Calculated properties

With r2SCAN with independent particles and HSE06's gap, at long wavelengths, we obtain for HfSiO4 (I41/amd) (gap: HSE06, wavelength: 266, thickness: 500) an independent-particle refractive index in the long-wavelength limit of 1.86 and an IPA birefringence Δn(0) in the static limit of 0.053.

With r2SCAN with independent particles and HSE06's gap, at long wavelengths, we obtain for Ba2HBr2F (P4/nmm) (gap: HSE06, wavelength: 589, thickness: 500) an independent-particle refractive index in the long-wavelength limit of 1.83 and an IPA birefringence Δn(0) in the static limit of 0.010.

With r2SCAN with independent particles and HSE06's gap, at long wavelengths, we obtain for cesium mercury iodide (Cs2Hg3I8) (Cm, No. 8) (gap: HSE06, wavelength: 589, thickness: 500) an independent-particle refractive index in the long-wavelength limit of 2.02 and an IPA birefringence Δn(0) in the static limit of 0.101.

Calculations on breyite (CaSiO3) (P-1, No. 2) (gap: HSE06, wavelength: 589, thickness: 500) with r2SCAN with independent particles and HSE06's gap, at long wavelengths yield an independent-particle refractive index in the long-wavelength limit of 1.65 and an IPA birefringence Δn(0) in the static limit of 0.007. Experimentally, it has a refractive index of 1.632 (wollastonite, at 589 nm, single listed value) and a size of the birefringence of 0.014 (wollastonite, at 589 nm, gamma minus alpha).